compound, space group, case, theory, remark, ⁵³Cr hyperfine tensor eigenvalue with the smallest absolute value [MHz], intermediate-magnitude principal value of the ⁵³Cr hyperfine tensor [MHz], ⁵³Cr A-tensor principal component of largest magnitude [MHz], core-polarisation term in a_iso(⁵³Cr) [MHz]
α-quartz SiO2, "P3_221, No. 154", "Cr_Si, charge -1, spin 3/2, about C2 symmetry, nucleus: Cr with 4 O at 1.83 to 1.85 Å, part of the defect and with the most spin", HSE06, "transition-metal guests' couplings missed their lab check; the orbital term is left out, and may be large", 23.2, 23.3, 36.4, 51.7
GaN, -, "Cr_Ga, charge +1, spin 1, about C3v symmetry, nucleus: Cr with 4 N at 1.87 to 1.88 Å, part of the defect and with the most spin", HSE06, "transition-metal guests' couplings missed their lab check; the orbital term is left out, and may be large", 16.5, 19.7, 19.7, 55.8